* surface reaction H₂O_ads → OH_ads + H_ads on Mo(321) with 1.2 × 10¹⁴ cm⁻² of preadsorbed C₆H₆, 1.67 nm² cell: optB88-vdW//rev-vdW-DF2 (remark: the same calculation in rev-vdW-DF2 missed its lab check on clean surfaces' barriers; the clean surface's cell may differ in width) transition-state destabilisation relative to the clean surface, both energies referenced to the gas (positive = less stable) 0.04 eV
* reaction AlH3(N(CH3)3)* → AlH2(N(CH3)3)* + H* on Ru(0001) precovered with 2.5 acac per nm², 1.59 nm² cell, acac: acetylacetonate: optB88-vdW//rev-vdW-DF2 (remark: the same calculation in rev-vdW-DF2 missed its lab check on clean surfaces' barriers; the clean surface's cell may differ in width) transition-state destabilisation relative to the clean surface, both energies referenced to the gas (positive = less stable) 0.74 eV
* Al(CH₃)₃* → Al(CH₃)₂* + CH₃* on Cp-precovered (3.0 nm⁻²) Al/Sc-terminated Al₃Sc(111), 2.03 nm² cell: RPBE//rev-vdW-DF2 (remark: the surface itself rearranges; may include a further rebuilding of the surface; it binds differently on the clean surface; the clean surface's cell may differ in width) transition-state destabilisation relative to the clean surface, both energies referenced to the gas (positive = less stable) 1.59 eV
* dissociation of SiH₃CH₃* into SiH₂CH₃* and H* on the Si-terminated C54 TiSi₂(111) surface precovered with 5.9 I atoms/nm², 1.36 nm² cell: r2SCAN+rVV10//rev-vdW-DF2 (remark: the same calculation in rev-vdW-DF2 missed its lab check on clean surfaces' barriers; the layer has a lower arrangement that the search missed; the layer rearranges into a higher form than its reference, and a lower one may exist; it binds differently on the clean surface; the clean surface's value is doubtful) transition-state destabilisation relative to the clean surface, both energies referenced to the gas (positive = less stable) 0.88 eV
* the reaction IrCp(CO)2* → IrCp(CO)* + CO* on Ir(111) precovered with 5.6 CO per nm², 1.61 nm² cell: rev-vdW-DF2 (remark: this method missed its lab check on clean surfaces' barriers; it binds differently on the clean surface) transition-state destabilisation relative to the clean surface, both energies referenced to the gas (positive = less stable) 0.95 eV
* reaction Ni(CH2CHCH2)(Cp)* → Ni(Cp)* + CH2CHCH2* on Al/Ni-terminated NiAl(110) precovered with 10.7 H per nm², 0.94 nm² cell: RPBE//rev-vdW-DF2 (remark: DFT didn't follow the whole path; the clean surface's value is doubtful) transition-state destabilisation relative to the clean surface, both energies referenced to the gas (positive = less stable) -0.72 eV
* reaction Rh(C2H4)2(acac)* → Rh(C2H4)2* + acac* on Rh(111) precovered with 5.7 NH per nm², 1.57 nm² cell, acac: acetylacetonate: r2SCAN+rVV10//rev-vdW-DF2 (remark: the same calculation in rev-vdW-DF2 missed its lab check on clean surfaces' barriers; the barrier may be far too high, as the path may not begin at the reactant's lowest pose; the slab's lower magnetic state isn't used; it binds differently on the clean surface) transition-state destabilisation relative to the clean surface, both energies referenced to the gas (positive = less stable) 1.77 eV
* Si₂H₆ decomposition (Si₂H₆* → 2 SiH₃*) on Si-terminated tetragonal MoSi₂(112) predosed with 16.9 F per nm², 1.24 nm² cell: rev-vdW-DF2 (remark: this method missed its lab check on clean surfaces' barriers; the layer has a lower arrangement that the search missed; the surface itself rearranges; the layer rearranges into a higher form than its reference, and a lower one may exist; may include a further rebuilding of the surface; only an estimate, as no saddle converged; it binds differently on the clean surface) transition-state destabilisation relative to the clean surface, both energies referenced to the gas (positive = less stable) 3.45 eV